First-principles data

With DD-RSH-CAM, we obtain for a Cu-for-Ta substitution (Cu_{Ta}) (site 1 of 2) in hexagonal SrTa4O11 in P6322 (1-in-8 replacement) a calculated widest gap near the Fermi level of 3.471 eV and a calculated gap between filled and empty levels of 2.443 eV. With HSE06, we obtain for a neutral O vacancy in MgCdO2 in I-42d (32-atom cell) a calculated widest gap near the Fermi level of 1.689 eV and a calculated gap between filled and empty levels of 1.689 eV. With BEEF-vdW, we obtain for a Ga-for-Zn substitution (Ga_{Zn}) (site 2 of 3) in tetragonal ordered ZnSe0.2Te0.8 in I-4m2 (1-in-15 replacement) a calculated widest gap near the Fermi level of 0.646 eV and a calculated gap between filled and empty levels of 0.000 eV. With r2SCAN+rVV10, we obtain for HSbS2 in P-1 a calculated widest gap near the Fermi level of 1.473 eV and a calculated gap between filled and empty levels of 1.473 eV. Calculations on a neutral Sb-on-As antisite (site 1 of 4) in Ga2Al5As4Sb3 in R3m (42-atom cell) with HSE06 yield a calculated widest gap near the Fermi level of 0.880 eV and a calculated gap between filled and empty levels of 0.880 eV. With HSE06, we obtain for a neutral Zn-on-Cd antisite (Zn_{Cd}) (site 1 of 2) in orthorhombic ordered Cd0.75Zn0.25S0.5Se0.5 in Cmm2 (supercell of 32 atoms) a calculated widest gap near the Fermi level of 1.890 eV and a calculated gap between filled and empty levels of 1.890 eV. With HSE06, we obtain for cubic Rb2LiLuCl6 in Fm-3m a calculated widest gap near the Fermi level of 6.752 eV and a calculated gap between filled and empty levels of 6.752 eV. With HSE06, we obtain for orthorhombic Y2MnS4 in Cmc21 (remark: not the ground state) a calculated widest gap near the Fermi level of 1.572 eV, a calculated gap between filled and empty levels of 1.572 eV and a largest spin moment on one atom of 4.558 μB. With HSE06, we obtain for a Bi-for-Se substitution (Bi_{Se}) in rhombohedral ordered MgSe0.25Te0.75 in R3m (1-in-4 replacement) a calculated widest gap near the Fermi level of 1.174 eV, a calculated gap between filled and empty levels of 0.754 eV, a net spin moment of the cell of 1 μB and a largest spin moment on one atom of 0.330 μB. Calculations on a Pb-for-Zn substitution (Pb_{Zn}) in stannite copper zinc germanium sulfide (1-in-4 replacement) with CAM-B3LYP+SOC yield a calculated widest gap near the Fermi level of 3.448 eV and a calculated gap between filled and empty levels of 3.448 eV. Experiment gives undoped Cu2ZnGeS4 (stannite, I-42m) a band gap of 2.25 eV (300 K, direct). With PBE0-1/3, we obtain for a neutral P vacancy (Vac_{P}) in triclinic VPO4F in P-1 (supercell of 28 atoms) (remark: doubtful) a calculated widest gap near the Fermi level of 3.116 eV. Calculations on a Pt-for-Ge substitution (Pt_{Ge}) in alpha-quartz germanium dioxide in P3121 (1-in-9 replacement) with GW (G0W0 from r2SCAN) yield a calculated widest gap near the Fermi level of 2.861 eV and a calculated gap between filled and empty levels of 2.861 eV. Experiment gives undoped GeO2 (hexagonal, quartz type, P3121) a band gap of 6.6 eV. With PBEsol, we obtain for Rh substituting for P (site 1 of 5) in BeP2 in C2/c (1 in 16) a calculated widest gap near the Fermi level of 0.650 eV and a calculated gap between filled and empty levels of 0.650 eV. Calculations on rhombohedral SrMgS2O8 in R-3 with HSE06 yield a calculated widest gap near the Fermi level of 8.114 eV and a calculated gap between filled and empty levels of 8.114 eV. With HSE06, we obtain for a neutral Al vacancy (V_{Al}) (next to 4 Al and 4 Ti) in cubic TiRuAl2 in F-43m (supercell of 32 atoms) a calculated widest gap near the Fermi level of 0.768 eV and a calculated gap between filled and empty levels of 0.000 eV. Calculations on a Cl-for-I substitution (Cl_{I}) (3-fold site) in orthorhombic strontium iodide in Pbca (1-in-16 replacement) with B1WC yield a calculated widest gap near the Fermi level of 4.670 eV and a calculated gap between filled and empty levels of 4.670 eV.